{"compound": "LiScNiGe", "space_group": "F-43m", "method": "WC", "calculated band-gap energy [eV]": 0.7}
{"compound": "Tl2SnPbTe3", "space_group": "Cm", "method": "LDA", "ΔE_f [eV per atom]": -0.2}
{"compound": "Ca2Pd3Au", "space_group": "R-3m", "method": "r2SCAN+rVV10", "volume [Å3/atom]": 19}
{"compound": "CsHF", "space_group": "C2/m", "system": "at 3 GPa", "method": "LDA", "calculated band-gap energy [eV]": 5.8}
{"compound": "stannic oxide (SnO2)", "space_group": "Fddd", "method": "r²SCAN", "crystallographic density D_x [g/cm³]": 6.102, "average nearest-neighbor distance [angstrom]": 2.058, "Sn–neighbour distance averaged over the 6 closest atoms [angstrom]": 2.066, "measured": "SnO2 (P42/mnm): density = 7 g/cm³ (288 to 298 K)"}
{"compound": "ZnAl2SnO6", "space_group": "P-3m1", "method": "vdW-DF2", "remark": "without LO-TO splitting", "highest optical phonon frequency at Γ [cm⁻¹]": 828}
{"compound": "Cs3Ag2Cl2Br3", "space_group": "I4/mmm", "system": "uniaxial strain ε = +2% along [110]", "method": "r²SCAN", "volume [Å3/atom]": 38}
{"compound": "SrRuIrO6", "space_group": "P312", "method": "GGA-PBEsol", "lattice constant a [angstrom]": 5.262, "lattice parameter c [angstrom]": 5.110, "crystallographic density D_x [g/cm³]": 6.462, "average nearest-neighbor distance [angstrom]": 1.999}
{"compound": "NaIrS2", "space_group": "R-3m", "method": "r2SCAN+D3(BJ)-ATM", "conduction-band effective mass [m0]": 0.39}
{"compound": "ordered In0.5Al0.5Ge", "space_group": "P4/mmm", "system": "in the unit cell of InAlSn2", "method": "r2SCAN-L", "electronic density of states near the Fermi level (within about 0.2 eV) [states/eV per atom]": 0.453, "mean carrier speed at the Fermi energy [10⁵ m/s]": 8.725}
{"compound": "CrO2", "space_group": "Pa-3", "method": "HISS", "largest on-site spin moment [μB]": 2.592}
{"compound": "PbHg3S4", "space_group": "I-42m", "method": "r2SCAN0+SOC", "calculated minimum vertical band gap [eV]": 2.816}
{"compound": "Cd3SnSeTe3", "space_group": "R3m", "method": "optB86b-vdW", "remark": "doubtful: it includes the strain energy of another functional's geometry", "ΔE_f [eV per atom]": -0.3}
{"compound": "Pt4AgTiCu4", "space_group": "Pmmm", "system": "at 10 GPa", "method": "EAM (force field)", "remark": "without LO-TO splitting", "highest optical phonon frequency at Γ [cm⁻¹]": 284}
{"compound": "BiGaO3", "space_group": "R3c", "method": "LDA", "volume [Å3/atom]": 12}
{"compound": "SrPt3Tl2", "space_group": "P6/mmm", "method": "GGA-PBEsol", "ΔE_f [eV per atom]": -0.4}